First-principles data

B3LYP-D4/C-PCM gives the second intermediate in the aqueous cleavage of the Si-Ge bond of SiH(GeH3)(SiH3)-GeH3 (a cluster model of SiGe) by HF2⁻ (3 further explicit waters, etchant at 1 mol/L, associative path; at this point: with the bond broken and a new group on the center) a Si–Ge distance to the leaving group of 3.526 Å, a new Si–F bond length of 1.690 Å and an angle θ between the newly formed bond and the bond to the leaving group (LG) of 160 degrees. rev-vdW-DF2//r2SCAN+rVV10 gives the reaction Br* + H* → HBr(g) (recombinative desorption) at two top atoms that surface each other across a trough (Si-Br and Si-H) on otherwise H-saturated Si(110) (surface supercell of 1.25 nm²) (remark: not checked against measurements) an energy change of reaction, final state = separated products of 3.11 eV, a reaction energy to the adsorbed products, before desorption of 2.76 eV and an energy needed to release the adsorbed product into the gas phase of 0.35 eV. RPA+rSE@PBEsol//r2SCAN+rVV10 predicts that AlCl3 on Ge(100)-(2×1) where every dimer carries one OH on one atom and one H on the other, the OH always on the same side of the row (molecular adsorbate, areal density 0.78 nm⁻²) (remark: not checked against measurements; counts from the monomer, though the vapour can be largely dimers) has an energy of adsorption, negative when adsorption is favorable of -2.33 eV. RPBE ΔSCF on r2SCAN+rVV10 geometries gives a Zr atom (bonded to 4 N, and to 3 Ru of the surface) of intact adsorbed Zr(NMe2)4 on Ru(0001), with a full layer of H in fcc hollows (coverage 0.99 per nm²) (remark: its lab check passed, but had no case like this; partly dissociated, with a bond stretched by over 18%; its calibration, in a metal, may not carry over; a bond of the surface opens; less sure for a transition metal in a compound) a Zr 3d5/2 core-level binding energy relative to E_F (calibrated against one experimental peak) of 180.19 eV. r2SCAN+rVV10 gives erbium substituting for antimony (Er_Sb) in orthorhombic antimony triselenide (space group No. 62) (substitutional on Wyckoff letter c (multiplicity 4), selenium coordination number 6, mean neighbour distance 2.95 Å) a d_NN(Er–Se) at q = +2 of 2.83 Å, an off-centre displacement of the Er atom at charge +2 of 0.70 Å, a d_NN(Er–Se) at q = 0 of 2.84 Å, an off-centre displacement of the Er atom at charge 0 of 0.36 Å, a d_NN(Er–Se) at q = -2 of 2.80 Å and an off-centre displacement of the Er atom at charge -2 of 0.33 Å. HISS predicts that Ir on Ga's site in CuAu-I ordered InGaAs2 (space group P-4m2) (net spin 0 μB at charge +2 and 1 μB at charge +1) has a mass-weighted structural difference ΔQ = (Σ m_i ΔR_i²)^½ between charge states +2 and +1 of 2.99 amu^½ Å and a maximum displacement of any atom between the q = +2 and q = +1 geometries of 0.12 Å. HSE06 on r2SCAN geometries predicts that an O atom (bonded to 1 In, 1 Ga and 2 Zn; 3.52 Å from the defect) at an O vacancy holding one H (charge -1; as H on metal; the missing O was bonded to 2 In, 1 Ga and 1 Zn; nearest metals Zn at 1.6 Å, In at 2.0 Å, In at 2.7 Å, Ga at 3.3 Å and Zn at 3.4 Å) in InGaZnO4 (amorphous, low density, 5.53 g/cm³) (remark: such values missed their lab check; a learned potential made the glass; metals trap two of the electrons, and in HSE06 such forms are almost never as stable as charge +1; includes a lasting rearrangement of the glass; the sign means little, as η is near 1) has a C_Q(¹⁷O) of -2.50 MHz. r2SCAN+rVV10 predicts that the reaction B-O + NH3 → B-NH2 + H-O of one molecule with one B-O bond in BPSG with an atomic ratio B:P:Si = 3:2:14 (modeled as Si28B6P4O75) (attack on B with 3 O ligands, at one bond of length 1.38 Å selected for a low TS, leaving O attached to 1 B and 1 P at 140° relative to the bond) (remark: the glass is a bond-switching model) has a calculated E_g (Γ point, unreacted cell without the molecule) of 5.78 eV, a calculated band gap E_g of the simulation cell (Γ point, pre-reactive complex) of 5.56 eV, a calculated HOMO–LUMO gap of the transition-state cell at Γ of 5.68 eV and a calculated Γ–Γ gap of the periodic cell in the product configuration of 5.80 eV. r2SCAN-D4//ωB97X-D3(BJ) predicts that the gas-phase dissociative electron attachment e⁻ + Ru(CO)(N2) → Ru(N2)⁻ + CO (remark: not checked against measurements) has a thermodynamic energy threshold E_thr at 0 K of 1.39 eV. ωB97M-V//PBE0-D3(BJ) gives the gas-phase reaction NbCl4(NMe2) → NbCl4 + NMe2 (remark: not checked against measurements) a bond-breaking enthalpy at 298 K of 229.6 kJ/mol, a Gibbs free energy of reaction at 298 K and 1 bar of 174 kJ/mol, a Gibbs free energy of reaction at 500 K and 1 bar of 136 kJ/mol and a Gibbs free energy of reaction at 700 K and 1 bar of 100 kJ/mol. r2SCAN+rVV10 gives the reaction Si-O + H2O → Si-OH + H-O of one molecule with one Si-O bond in ZrSiO4 glass (mean of representative bonds, n = 3) (remark: this method missed its lab check on reaction energies; a learned potential made the glass; the search is unsure in glasses with a metal; at some sites the attacked bond doesn't fully break) an energy of the product minus that of the free molecule plus the empty glass of 0.15 eV. r2SCAN+rVV10 gives the reaction Hf(MeCp)2Me(OMe) → C14H19HfO* + H* (by C-H scission; Hf(MeCp)2Me(OMe) = methoxo(methyl)bis(methylcyclopentadienyl)hafnium) at a full inhibitor layer of bis(dimethylamino)dimethylsilane (bound by SiMe2(NMe2)2 → SiC4H12N* + C2H6N*; 1.3 per nm²) on bare W(110) (1.48 nm² cell) (remark: the inhibitors move aside, over an unknown barrier) a Bader net atomic charge of the reacting C at the saddle point of 0.40 e and a Bader net atomic charge of the reacting H at the saddle point of -0.20 e. r²SCAN predicts that an In atom (bonded to 6 O at 2.05 to 2.48 Å) in In-Ga-Zn oxide (amorphous, 1:1:2 metal atomic ratio) (quenched structure 5, no defects) (remark: such values missed their lab check, which had only other elements; a learned potential made the glass) has a ¹¹⁵In quadrupolar coupling constant C_Q of 83 MHz and an asymmetry parameter of the nuclear quadrupole interaction of 0.69. rev-vdW-DF2 gives a single Ru adatom on bare ZrN(100) (remark: the same calculation in r2SCAN+rVV10 missed its lab check on barriers; the program warned about an electronic state) an adatom migration barrier for hopping in the most favourable direction of 1.190 eV. CCSD(T)//ωB97X-D3(BJ) predicts that the gas-phase dissociation SbMe2(NCO) → SbMe(NCO) + CH3 (remark: not checked against measurements) has a bond strength (BDE, 0 K) of 2.53 eV. r2SCAN + Boltzmann transport predicts that Al3Ir (space group No. 194) (remark: this method missed its lab check; the lattice has imaginary phonons at 295 K in one or more functionals) has a ρ_ph along the a axis at 673 K of 53.3 uOhm cm, an electron-phonon resistivity at 673 K along [001] of 70.0 uOhm cm and a phonon-limited electrical resistivity at 673 K, averaged over directions of 57.9 uOhm cm. rev-vdW-DF2 predicts that an ordered monolayer of the phosphonic acid C11H25O3P (R-PO(OH)2 → RPO3H* + H*, R = undecyl, H* on a surface anion) on bare monoclinic HfO2(001) (2.53 molecules per nm², 2 per cell) (remark: this kind of calculation missed its lab check; protons moved, so the layer isn't quite the equation's product; includes a rearrangement of the surface) has a monolayer thickness d between the uppermost atoms of the uncoated substrate and of the molecules, neglecting H of 8.4 Å. transition-state theory with Eckart tunneling on PW6B95-D3(BJ)//ωB97X-D3(BJ) predicts that the abstraction reaction MoBr4 + H → MoBr3 + HBr in the gas phase (remark: not checked against measurements) has a log10 k at 100 °C (high-pressure limit, k in cm³ molecule⁻¹ s⁻¹) of -11.1, a log10 k at 200 °C (high-pressure limit, k in cm³ molecule⁻¹ s⁻¹) of -10.9, a log10 k at 300 °C (high-pressure limit, k in cm³ molecule⁻¹ s⁻¹) of -10.6 and a log10 k at 400 °C (high-pressure limit, k in cm³ molecule⁻¹ s⁻¹) of -10.5. LC-ωPBE-D3(BJ)/SMD//B3LYP-D4 with no outer waters gives the reaction [Ni(H2O)6]²⁺ + HS⁻ ⇌ [Ni(HS)(H2O)5]⁺ + H2O in aqueous solution (ligand, in any protonation state: sulfide) (remark: the same calculation in ωB97M-V/SMD missed its lab check; the method's mean absolute error on like measurements is 8.8 log units) a decadic logarithm of the complexation constant at 25 °C of 12.6. r2SCAN ΔSCF predicts that B on Si's site next to F on O's site in alpha-quartz SiO2 (space group P3221) (charge 0, atom: F with 1 Si at 1.59 Å, part of the defect) (remark: such values missed their lab check, which had only other elements) has a ΔE_B(F 1s) relative to F_O (q = +1) of -3.63 eV, an initial-state F 1s binding-energy shift with respect to the F_O defect with charge +1 of -3.83 eV and a final-state screening term in ΔE_B(F 1s) relative to F_O(q = +1) of 0.20 eV. r2SCAN+rVV10 gives ferroelectric orthorhombic (Pca2_1) HfO2(111) sandwiched between short-circuited Cu(111) electrodes (thickness 6 cation planes, fcc-Cu strained in plane to the ferroelectric, atomically sharp interfaces, monodomain, polarization with respect to the cubic fluorite phase) (remark: this method missed its lab check; the electrode is strained by up to 6.2%; an electrode reconstructed; includes any change in the interface's bonding) a ferroelectric modulation of the electron barrier height (polarisation away from minus towards the electrode) of 0.15 eV, a Φ_n(P away from electrode) − Φ_n(P toward electrode), scaled to a thick film of 0.17 eV and an effective screening length λ_eff of 0.023 Å. ωB97M-V/SMD//B3LYP-D4 gives the intermediate in the aqueous oxidation of the Si-H bond of Si(SiH3)2F-H (a cluster model of silicon) by H2O2 (3 further explicit waters, etchant at 1 mol/L, multistep oxidation; at this point: adduct) a WBI of the Si–H bond to the leaving group of 0.90, an IAO-derived charge of the silicon center of 0.77 e, an IAO-derived partial atomic charge on the H being displaced of -0.17 e and a Wiberg bond index (WBI) for the new Si-O bond of 0.41. transition-state theory on HSE06-D3(BJ)//r2SCAN+rVV10 gives H2 adsorbed on wurtzite CoO(0001) with 5.7 bridging OH per nm² (a model of cobalt's native oxide) (1.40 nm² cell, gas at 10 Pa) (remark: not checked against measurements) a log10 of the equilibrium fractional coverage by the intact molecule at 250 °C, ignoring reactions of -7.5. r²SCAN predicts that zirconium substituting for cadmium (Zr_Cd) in zinc blende cadmium sulphide (space group No. 216) has a net atomic charge of Zr from Bader analysis, defect charge state +2 of 2.15 e.